Computed values

According to DFT-r2SCAN, a recoil event initiated on the boron sublattice of B1 N1 (hexagonal BN structure, atom with 3 N neighbours, 192 atoms at 0 K, lattice from r2SCAN+rVV10, recoil direction [1 -0.49 -0.51 -0.02] (31° from a bond), passing 0.1 Å from the B atom 2.5 Å along the path, one run with a 67.5 eV recoil) (remark: not checked against measurements) has an energy stored in the relaxed damage of 14.57 eV. At the r2SCAN molecular dynamics level, a recoil event initiated on the antimony sublattice of Ga1 Sb1 (F-43m) (PKA coordinated by 4 Ga, 144-atom supercell, 0 K, recoil direction [0.17 -1 0.01], 48° from the direction to a bonded neighbor, impact parameter 1.8 Å with the Ga atom 4.8 Å ahead) (remark: not checked against measurements) shows an energy stored in the relaxed damage (after a recoil of 15.7 eV) of 1.41 eV, an energy stored in the relaxed damage (after a recoil of 17.2 eV) of 3.03 eV, an energy stored in the relaxed damage (after a recoil of 18.8 eV) of 6.35 eV and an energy stored in the relaxed damage (after a recoil of 20.6 eV) of 6.47 eV. According to RPBE on r2SCAN geometries, a recoil event initiated on the phosphorus sublattice of Ga1 P1 (F-43m) (PKA coordinated by 4 Ga, 144-atom supercell, 0 K, recoil direction [0.32 -0.48 1], 26° from the direction to a bonded neighbor, impact parameter 1.0 Å with the Ga atom 2.1 Å ahead, single trajectory, PKA energy 39.1 eV) (remark: not checked against measurements) has an energy stored in the relaxed damage of 4.82 eV. At the RPBE on r2SCAN geometries level, a recoiling C atom in SiC (P63mc) (4H polytype, on one of the polytype's inequivalent sites, bonded to 4 Si, 192-atom cell at 0 K, kicked about 3° off the line of one of its bonds, away from that neighbour, 68° from pointing at a bonded neighbour, 112° from the c axis, on a line that passes 1.6 Å from the Si atom 3.2 Å ahead, one trajectory after a recoil of 22.6 eV) (remark: not checked against measurements) shows an energy stored in the relaxed damage of 11.10 eV.